Calculated properties

the gas-phase reaction Al(OtBu)3 + H2S → Al(OtBu)2(SH) + tBuOH
functional: transition-state theory on PBE0-D3(BJ)
remark: not checked against measurements; the saddle lies below the separated products; the reactants first form a complex; the barrier from the reactants' complex may be much higher
log10 of the pseudo-first-order rate constant in s⁻¹ at 100 Pa of co-reactant and 200 °C: 6.3
log10 of the pseudo-first-order rate constant in s⁻¹ at 100 Pa of co-reactant and 300 °C: 5.6
log10 of the pseudo-first-order rate constant in s⁻¹ at 100 Pa of co-reactant and 400 °C: 5.1

gas-phase dissociative electron attachment e⁻ + PMe2Ph → PMe2⁻ + Ph
functional: r²SCAN-D4//ωB97X-D3(BJ)
remark: not checked against measurements
thermochemical threshold at 0 K: 2.82 eV

bare Cu(111), reaction Hf(NMe2)4 → Hf(NMe2)3* + NMe2* (Hf(NMe2)4 = tetrakis(dimethylamido)hafnium) at a full inhibitor layer of (dimethylamino)dimethyl(octyl)silane (bound by SiMe2(nOct)(NMe2) → SiC12H28N* + ½ H2; 1.3 per nm²), 1.48 nm² cell
functional: r²SCAN+rVV10
remark: not checked against measurements; an unconfirmed saddle; the inhibitors move aside, over an unknown barrier
TS energy relative to separated reactants: 0.35 eV
ΔE‡ (from the adsorbed state): 1.10 eV

Co at the (10-12)[1-210] symmetric tilt grain boundary in hcp Ru, substituting for Ru, 5.84 solute atoms per nm²
functional: r²SCAN + Landauer transport
remark: this method missed its lab check on pure metals' clean boundaries; what a magnetic solute adds depends strongly on the functional; the functionals differ on the solute's moment; may not be converged
spin-up RA product: 0.989 fΩ m²
spin-resolved specific resistance (spin down): 0.952 fΩ m²

decomposition of surface-bound MoO2F to surface-bound MoO2 and F on Mo(110) with 10.7 coadsorbed O atoms per nm², supercell area of 1.12 nm²
functional: r²SCAN+rVV10//rev-vdW-DF2
remark: the same calculation in rev-vdW-DF2 missed its lab check on clean surfaces' barriers; the layer has a lower arrangement that the search missed; the barrier may be too high, as the path starts above the reactants' lowest state; the surface itself rearranges; the layer rearranges into a higher form than its reference, and a lower one may exist
transition-state energy relative to that on the clean surface, both referenced to the gas phase: 2.93 eV

T-phase (P42/nmc) Hf0.5Zr0.5O2 (110) film with 2 layers of metal ions and vacuum on both sides, 3.6 x 3.6 x 5.2 Å reference cell for hkl, interleaved Hf and Zr planes, top and bottom surfaces each with 2 H2O adsorbed per 26 Å² cell
functional: HSE06 on r²SCAN+rVV10 geometries
remark: the same calculation in r2SCAN+rVV10 missed its lab check; the bare film was held to its symmetry
adsorption energy per H2O relative to the bare film (negative if favorable): -2.494 eV

amorphous In-Ga-Zn oxide (In:Ga:Zn = 1:3:2), Ga atom (bonded to 5 O; 3.19 Å from the defect) at interstitial H (charge -1; as H on metal; nearest metals In at 1.8 Å, Ga at 2.7 Å, Ga at 2.7 Å, Zn at 2.8 Å and Zn at 2.9 Å)
functional: HSE06 on r²SCAN geometries
remark: such values missed their lab check; a learned potential made the glass; usually not the lowest form at this charge
⁷¹Ga QCC (C_Q): 15.6 MHz

tin at the coincidence-lattice interface of molybdenum (110) with the oxygen-terminated (0001) face of α-quartz SiO2, solute on the most open Mo site, one per 1.19 nm², 17:6 cell match, 4.7° rotation, SiO2 strain -0.9% and -4.3%
functional: DFT-r2SCAN
remark: not checked against measurements; an idealized interface, with no sites tried inside the SiO2; the partner has distorted
energy of the segregated solute minus that of the solute on a substitutional site in bulk Mo: -0.40 eV

180°-twisted (antiparallel) SnS2 bilayer whose stacking slides from AbC AcB to AbC BaC, under +4% biaxial strain, stacking listed bottom to top, anions in uppercase
functional: r²SCAN+rVV10
remark: not checked against measurements
unit-cell parameter frozen at the single-layer value for the imposed strain: 3.801 angstrom
electrostatic potential step change (top − bottom, in vacuum): -34.3 mV
out-of-plane 2D switchable polarisation (magnitude of ΔPz/2): 0.152 pC/m
energy per unit area required to separate the layers: 15.19 meV/Å²
sliding energy barrier: 21.65 meV per unit cell
interlayer sliding barrier per unit area: 1.730 meV/Å²

ferroelectric orthorhombic ZrO2, N_i
functional: DD-RSH-CAM
remark: a lower state may be missing; this method missed its lab check
ε(+/3+) − Ev: 2.32 eV
Ec − ε(+/3+): 4.14 eV
ε(0/+) − Ev: 2.84 eV
Ec − ε(0/+): 3.62 eV
ε(-/0) − Ev: 3.58 eV
Ec − ε(-/0): 2.89 eV

Si-substituted Al0.75Sc0.25N in the zinc blende structure, 18.8% of cation sites, charge-balanced by empty cation sites (6.25% of cation sites), stress-free, Al24Sc12Si9N48 SQS supercell, one configuration
functional: DFT-PBEsol
remark: not checked against measurements
lattice parameter a: 4.435 angstrom

(210) slab in vacuum with 16 cation layers cleaved from bulk rock-salt MgO (space group Fm-3m), (2×1) cell, 2 HF(ads)/39 Å² on each side
functional: r²SCAN+rVV10
remark: not checked against measurements
average Bader charge on the cations of cation plane 7, counting inwards from the surface (mean of the two sides): 1.67 e
average Bader charge on the cations of cation plane 8, counting inwards from the surface (mean of the two sides): 1.67 e

amorphous In-Ga oxide (In:Ga = 3:1), O atom (bonded to 4 In; 3.62 Å from the defect) at an O vacancy holding two H (charge 0; as two H on metals; the missing O was bonded to 2 In and 2 Ga; nearest metals Ga at 2.1 Å, In at 2.1 Å, Ga at 2.2 Å, In at 2.5 Å and Ga at 3.3 Å)
functional: HSE06 on r²SCAN geometries
remark: such values missed their lab check; a learned potential made the glass
¹⁷O QCC (C_Q): -1.84 MHz

Al4Ca (I4/mmm), Vac_Ca
functional: DFT-PBEsol
remark: the same calculation in r2SCAN missed its lab check on diffusion in compounds
defect formation energy (effective), E_f^eff, for the on-stoichiometry crystal at 300 °C: 0.62 eV

cyclo-CH2CH2CH2CH2CH2 adsorbed on W(110)
functional: rev-vdW-DF2
ΔZPVE on adsorption: -0.07 eV
net atoms-in-molecules (AIM) charge of the adsorbate: -0.06 e
work function change upon adsorption at one adsorbate per 1.14 nm²: -0.66 eV
highest-frequency harmonic mode of the adsorbate: 3000 cm⁻¹

SiH3F* → SiH2F* + H* on Si/Ti-terminated Ti5Si3(0001)
functional: harmonic transition-state theory on rev-vdW-DF2
remark: this method missed its lab check on barriers; the saddle has no imaginary mode on a rigid slab; the program warned about an electronic state; the barrier may be too low, as DFT didn't follow the whole path; it probably has a faster way to split; the saddle is mainly another motion than the bond's breaking
log₁₀ of the surface reaction probability per collision from the gas phase at 300 °C: 0.0

cubic Y2O3 (Ia-3), Zr_Y, Wyckoff 8a site, 6-fold coordinated by O, mean neighbour distance 2.28 Å
functional: DFT-r2SCAN
remark: this charge state isn't settled
nearest-neighbour Zr–O distance, charge state 0: 2.22 angstrom
off-center displacement of Zr (charge state 0): 0.01 angstrom

aniline adsorbed on bare TiN(111), ending in Ti, coverage 1.08 per nm², intact
functional: r²SCAN+rVV10
remark: the slab's magnetism is unchecked; the slab's magnetism is probably much exaggerated
surface distortion energy: 0.15 eV
E_def(adsorbate): 4.74 eV
interaction energy of the deformed adsorbate and surface: -9.28 eV
Ec^nl contribution to E_ads: -0.69 eV

anatase TiO2 with 2 Bi for Ti and 1 O vacancy in 16 formula units, lowest arrangement found, stress-free, space group P-1
functional: r²SCAN+rVV10
remark: not checked against measurements; the anatase cell is partly reconstructed
calculated Eg: 2.13 eV

wurtzite ZnO with 25% Mg on the cation sublattice, the Mg atoms filling neighboring basal planes in turn, σ = 0, Zn36Mg12O48 supercell
functional: DFT-r2SCAN
remark: not checked against measurements
piezoelectric coupling coefficient kt^2: 11.1 %

gas-phase ion-pair formation e⁻ + i-C3F7I → CF3CFI⁻ + CF3⁺ + e⁻, parent molecule: heptafluoro-2-iodopropane
functional: ωB97M-V//ωB97X-D3(BJ)
remark: not checked against measurements
thermochemical threshold at 0 K: 10.45 eV

Be (P63/mmc), brittle cleavage parallel to the (10-11) crystallographic plane, cut across the 1.43 Å interlayer gap
functional: DFT-r2SCAN
remark: not checked against measurements
Griffith work of fracture after relaxation in a 1×1 in-plane cell (both fracture surfaces together): 3.89 J/m^2
rigid decohesion energy (sum over both surfaces, no relaxation): 4.00 J/m^2
σ_max of the rigid traction–separation curve: 37.8 GPa
crack opening at the maximum of the traction–separation curve: 0.6 angstrom
rigid decohesion energy per bond crossing the cleavage plane: 0.33 eV

amorphous SiO2 with 4.1 OH per nm², tris(dimethylamino)silane adsorbed on a full inhibitor layer of (dimethylamino)trimethylsilane (bound by SiMe3(NMe2) + H* → SiC3H9* + C2H7N; 2.8 per nm²), less one molecule per cell,, 1.45 nm² cell
functional: r²SCAN+rVV10
remark: one patch of a glass that a learned potential made; the slab has a lower form
closest H···H contact between the adsorbed molecule and the inhibitor layer: 2.17 angstrom
precursor Si height relative to the top of the undisturbed layer (highest heavy atom): 0.5 angstrom
net Bader charge of the adsorbed molecule: 0.02 e

gas-phase dissociation MgEt(OH)⁺ → Mg(OH) + C2H5⁺
functional: ωB97M-V//ωB97X-D3(BJ)
remark: not checked against measurements
energy change on dissociation at 0 K: 2.21 eV